Calculated properties

* Ta3Te2 in R32, #155: r²SCAN rms Fermi velocity 2.59 10⁵ m/s, a-axis plasma frequency 2.79 eV, Drude plasma frequency for E ∥ b 2.79 eV, c-axis plasma frequency 2.66 eV
* Al4C4Zr in P-3m1, #164: r²SCAN rms Fermi velocity 3.21 10⁵ m/s, a-axis plasma frequency 2.22 eV, Drude plasma frequency for E ∥ b 2.22 eV, c-axis plasma frequency 0.38 eV
* Ag6InMg3 in P2_1/m, #11: r²SCAN rms Fermi velocity 11.26 10⁵ m/s, a-axis plasma frequency 6.45 eV, Drude plasma frequency for E ∥ b 7.35 eV, c-axis plasma frequency 6.28 eV
* D019 Ti3In in P63/mmc: r²SCAN rms Fermi velocity 2.29 10⁵ m/s, a-axis plasma frequency 1.86 eV, Drude plasma frequency for E ∥ b 1.86 eV, c-axis plasma frequency 2.87 eV
* TaRu3 in Pm-3m: r²SCAN rms Fermi velocity 5.96 10⁵ m/s, a-axis plasma frequency 7.90 eV, Drude plasma frequency for E ∥ b 7.90 eV, c-axis plasma frequency 7.90 eV
* V3Ni in Pm-3n: r²SCAN rms Fermi velocity 1.81 10⁵ m/s, a-axis plasma frequency 2.52 eV, Drude plasma frequency for E ∥ b 2.52 eV, c-axis plasma frequency 2.52 eV
* WC-type molybdenum mononitride: r²SCAN rms Fermi velocity 6.70 10⁵ m/s, a-axis plasma frequency 7.36 eV, Drude plasma frequency for E ∥ b 7.36 eV, c-axis plasma frequency 8.67 eV
* Mg4AuSn in Pnma: r²SCAN rms Fermi velocity 7.12 10⁵ m/s, a-axis plasma frequency 3.77 eV, Drude plasma frequency for E ∥ b 5.90 eV, c-axis plasma frequency 3.99 eV
* MAX-phase niobium gallium carbide: r²SCAN rms Fermi velocity 5.06 10⁵ m/s, a-axis plasma frequency 5.17 eV, Drude plasma frequency for E ∥ b 5.17 eV, c-axis plasma frequency 2.83 eV
* In3Sc2 in P4/m, #83: r²SCAN rms Fermi velocity 3.69 10⁵ m/s, a-axis plasma frequency 3.10 eV, Drude plasma frequency for E ∥ b 3.10 eV, c-axis plasma frequency 3.44 eV
* Li3Sc2 in I4/mmm, #139: r²SCAN rms Fermi velocity 2.54 10⁵ m/s, a-axis plasma frequency 2.87 eV, Drude plasma frequency for E ∥ b 2.87 eV, c-axis plasma frequency 2.39 eV
* GeTi2 in P-62m, #189: r²SCAN rms Fermi velocity 2.83 10⁵ m/s, a-axis plasma frequency 1.57 eV, Drude plasma frequency for E ∥ b 1.57 eV, c-axis plasma frequency 3.96 eV